Computed values

| crystal | space group | functional | remark | result |
|---|---|---|---|---|
| Ba5OSe4 | I4 | r2SCAN and r2SCAN+rVV10 | signs depend on the cell's orientation | electronic contribution to the Pockels coefficient r51 0.08 pm/V; electronic contribution to the Pockels coefficient r33 -1.31 pm/V; electronic contribution to the Pockels coefficient r13 0.08 pm/V; electronic contribution to the Pockels coefficient r41 0.00 pm/V |
| YBiV2O8 | I-4m2 | r²SCAN | signs depend on the cell's orientation | electronic contribution to the Pockels coefficient r13 -0.61 pm/V; electronic contribution to the Pockels coefficient r51 -0.48 pm/V |
| monoclinic Ti3O3N2 | No. 8 | r²SCAN | signs depend on the cell's orientation | electronic contribution to the Pockels coefficient r62 1.35 pm/V; electronic contribution to the Pockels coefficient r11 0.93 pm/V; electronic contribution to the Pockels coefficient r33 0.01 pm/V; electronic contribution to the Pockels coefficient r53 -1.05 pm/V; electronic contribution to the Pockels coefficient r23 0.19 pm/V; electronic contribution to the Pockels coefficient r21 0.97 pm/V |
| tetragonal Cu2MgSiTe4 | No. 121 | r2SCAN and r2SCAN+rVV10 | signs depend on the cell's orientation | electronic contribution to the Pockels coefficient r63 5.54 pm/V; electronic contribution to the Pockels coefficient r41 4.94 pm/V |
| inverse spinel zinc orthostannate | No. 91 | r²SCAN | signs depend on the cell's orientation | electronic contribution to the Pockels coefficient r41 0.00 pm/V |
| orthorhombic ZnBeS2 | No. 31 | r²SCAN | signs depend on the cell's orientation | electronic contribution to the Pockels coefficient r42 -0.87 pm/V; electronic contribution to the Pockels coefficient r23 -0.85 pm/V; electronic contribution to the Pockels coefficient r51 0.78 pm/V; electronic contribution to the Pockels coefficient r13 0.79 pm/V; electronic contribution to the Pockels coefficient r33 0.01 pm/V |
| monoclinic SrCaLaSbO6 | No. 7 | r²SCAN | signs depend on the cell's orientation | electronic contribution to the Pockels coefficient r23 -0.54 pm/V; electronic contribution to the Pockels coefficient r42 -0.55 pm/V; electronic contribution to the Pockels coefficient r13 0.53 pm/V; electronic contribution to the Pockels coefficient r51 0.55 pm/V; electronic contribution to the Pockels coefficient r11 0.37 pm/V; electronic contribution to the Pockels coefficient r31 -0.24 pm/V |
| LiIO3 | Pna21 | r²SCAN | signs depend on the cell's orientation | electronic contribution to the Pockels coefficient r33 1.93 pm/V; electronic contribution to the Pockels coefficient r51 2.31 pm/V; electronic contribution to the Pockels coefficient r23 1.60 pm/V; electronic contribution to the Pockels coefficient r42 1.86 pm/V; electronic contribution to the Pockels coefficient r13 2.03 pm/V |
| tetragonal AgAlSiS4 | No. 82 | r²SCAN | signs depend on the cell's orientation | electronic contribution to the Pockels coefficient r41 1.28 pm/V; electronic contribution to the Pockels coefficient r63 1.27 pm/V; electronic contribution to the Pockels coefficient r13 -0.75 pm/V; electronic contribution to the Pockels coefficient r51 -0.76 pm/V |
| tetragonal BaSi2P2 | No. 105 | r²SCAN | signs depend on the cell's orientation | electronic contribution to the Pockels coefficient r33 -2.80 pm/V; electronic contribution to the Pockels coefficient r51 -0.48 pm/V; electronic contribution to the Pockels coefficient r13 -0.43 pm/V |
| tetragonal AgAlGeS4 | No. 82 | r²SCAN | signs depend on the cell's orientation | electronic contribution to the Pockels coefficient r41 2.19 pm/V; electronic contribution to the Pockels coefficient r63 2.20 pm/V; electronic contribution to the Pockels coefficient r13 -0.30 pm/V; electronic contribution to the Pockels coefficient r51 -0.30 pm/V |
| orthorhombic Mg2SnGeN4 | No. 31 | r²SCAN | signs depend on the cell's orientation | electronic contribution to the Pockels coefficient r33 -0.07 pm/V; electronic contribution to the Pockels coefficient r23 -0.20 pm/V; electronic contribution to the Pockels coefficient r13 -0.07 pm/V; electronic contribution to the Pockels coefficient r51 -0.07 pm/V; electronic contribution to the Pockels coefficient r42 -0.18 pm/V |